First-principles data

NbPt₄Pd₂ in C2/m by DFT (PBEsol) → bulk modulus 262 GPa
SrMnNiGe₂ in I4̄m2 by DFT (PBEsol) → density of states within about 0.2 eV of the Fermi level 0.658 states/eV per atom, spin polarisation near the Fermi level 10.53 %, shear modulus (Hill average) 43.54 GPa, Young's modulus (Hill average) 109.2 GPa, elastic constant C11 144.3 GPa, elastic constant C12 23.09 GPa
ilmenite nickel titanate, ruthenium substitutional on nickel, 1 in 8 by HSE06 hybrid DFT (remark: not the ground state; doubtful) → calculated widest gap near the Fermi level 2.304 eV
MgYAu2 in P4/mmm, (110) surface, 4.8 Å film by DFT-LDA (remark: doubtful) → density of states within about 0.2 eV of the Fermi level 0.812 states/eV per atom